Simulation summary

[PBE] monoclinic Ge₃SSeTe (Cm), neutral S interstitial (Sᵢ), under -1.5% of biaxial strain in the (11-20) plane, 24-atom cell: maximum atomic displacement in the host lattice = 1.031 Å
[PBE] C40 NbSi₂ (P6₄22), (0001)-oriented surface, 8.8 Å film: mean nearest-neighbor separation = 2.582 Å, geometric slab thickness excluding atomic radii = 6.649 Å, shortest interatomic distance = 2.558 Å
[RPBE+D3] trigonal Cl₂INa₃ (P3̄m1), Te substituting for I (TeI), under +2.4% of biaxial strain in the (0001) plane (on the ordered crystal's own axes), 1 in 4 (remark: doubtful): net spin magnetisation per cell = 0.990 μB
[PBEsol] monoclinic ordered W₀.₇₅Mo₀.₂₅Ge₀.₂₅Si₁.₇₅ (Pm), Al substituting for Si (AlSi) (site 6 of 7), 7.14% Al: mean density of states in a window of roughly ±0.4 eV centred on E_F = 0.217 states/eV per atom
[LDA] Au, (311)-oriented surface, 12.5 Å film: mean density of states in a window of roughly ±0.2 eV centred on E_F = 0.310 states/eV per atom
[r2SCAN] NiB (Cmcm), Cu substituting for Ni, 1 in 12: substitution energy = 1.3 eV
[LDA] trigonal ordered Mg₀.₂₅Zn₀.₇₅O (P3m1), (112̄0)-oriented surface, 6.4 Å film: E_surf = 1.3 J/m²
[LDA] trigonal ordered Hg₀.₅Zn₀.₅S (P3m1), Cl substituting for S (ClS) (site 1 of 6), 1 in 18 (remark: doubtful: it includes the strain energy of another functional's geometry): substitution energy = 0.1 eV
[SCAN] SrAlGe (P-6m2): mean density of states in a window of roughly ±0.4 eV centred on E_F = 0.372 states/eV per atom
[r2SCAN] orthorhombic AlCl₂CrO₂ (Pmm2), ultrathin sheet, 2 layers (remark: doubtful): ionisation energy = 6.6 eV
[PBE+D3(BJ)] Mo2ReS5Se (Cm), sheet, 1 layer: calculated band gap = 0.0 eV
[MACE-MPA-0 (machine-learned potential)] monoclinic Mg₄Ni₃ (C2/m): volume = 16 Å^3/atom